Simulation summary

r²SCAN gives IrPt3Al3Si [R3] (spin-restricted) a volume of 14.2 Å^3/atom. r²SCAN predicts that Lu2Pt [I4/mmm] has a volume of 23.8 Å^3/atom. LAK predicts that LiMg8Ag7Sb8 [I-4m2] has a volume of 23.7 Å^3/atom. r²SCAN gives PbHgF6 [R-3] a volume of 16.0 Å^3/atom. r²SCAN+rVV10 gives PbIBr [Pnma] a volume of 33.6 Å^3/atom. r²SCAN predicts that LuIr2Ge2 [I4/mmm] has a volume of 17.2 Å^3/atom. r²SCAN+rVV10 predicts that CsCuCdI6 [P2] has a volume of 42.2 Å^3/atom. r²SCAN predicts that KNa3In4O8 [R-3m] has a volume of 12.8 Å^3/atom.